Compound; Symmetry; Theory; Shear modulus G [GPa]; Young's modulus (Y) [GPa]; Poisson ratio (ν); Crystal density [g/cm^3]; Modulus of hydrostatic compression [GPa]; A_U
Ag3CrS4; I-42m; r²SCAN; 9.9; 28.3; 0.42; 4.80; 62.2; 0.02
monoclinic FeCs3O3; P21/c; r²SCAN+U; 11.4; 30.1; 0.32; 5.00; 26.8; 0.83
rhombohedral GaFe3C; R-3m; r²SCAN; 78.9; 203; 0.29; 7.34; 156; 0.70
tetragonal Sc4CSb2; I4/mmm; r²SCAN; 47.3; 119; 0.26; 4.93; 83.4; 0.83
W2O2Te3Se4Cl8; Cc; r²SCAN+U+rVV10; 12.0; 30.2; 0.26; 4.69; 20.0; 0.77
tetragonal Ni2ZrCa; P4/mmm; r²SCAN; 37.1; 96.4; 0.30; 5.64; 79.3; 0.46
hexagonal InY3N; P63/mmc; r²SCAN; 47.2; 116; 0.23; 5.71; 71.6; 0.66
monoclinic C6H4Cl2CuN2; P21/c; r²SCAN+rVV10; 5.2; 13.9; 0.34; 2.03; 14.4; 2.4
WMoSe4; P-3m1; r²SCAN+rVV10; 36.5; 88.5; 0.21; 7.98; 38.9; 4.2
monoclinic Ni2Ba2As2N; C2/m; r²SCAN; 31.3; 80.4; 0.28; 6.26; 60.4; 0.45
tetragonal Mo2PrTlO8; P4/nnc; r²SCAN; 27.6; 70.1; 0.27; 5.76; 49.8; 0.39
monoclinic Ni2Sr3Sb4; C2/m; r²SCAN+rVV10; 28.1; 71.6; 0.27; 5.88; 48.4; 0.44
Sc2CoCuC; P4/mmm; r²SCAN; 74.3; 187; 0.26; 5.09; 126; 1.2
NiPtGa; C2/m; r²SCAN; 66.6; 180; 0.35; 13.5; 203; 0.66
AgSeO4; P-1; r²SCAN; 13.1; 33.9; 0.30; 4.54; 22.6; 6.9
TiCrIr6; P-6m2; r²SCAN; 180; 452; 0.26; 18.6; 308; 0.14
orthorhombic Co5V; Cmmm; r²SCAN; 105; 265; 0.26; 8.66; 186; 1.6
monoclinic Zn2TeF8; C2/m; r²SCAN; 22.8; 61.8; 0.35; 4.73; 67.9; 1.9
Ba2MgHfS5; Cmc21; r²SCAN+rVV10; 26.3; 66.7; 0.27; 4.68; 47.1; 0.56
tetragonal GaZn4Y5; P4/mmm; r²SCAN; 40.8; 102; 0.25; 5.68; 66.7; 0.50
hexagonal GaZr5Ge3; P63/mcm; r²SCAN; 81.0; 201; 0.24; 7.22; 128; 0.02
cubic ZnPtCoHf; F-43m; r²SCAN; 62.6; 168; 0.34; 13.7; 175; 1.1
SmIrSb; Pnma; r²SCAN; 53.3; 141; 0.32; 11.7; 129; 0.34
Sc4Si2C; C2/m; r²SCAN; 64.7; 160; 0.24; 3.37; 100; 1.2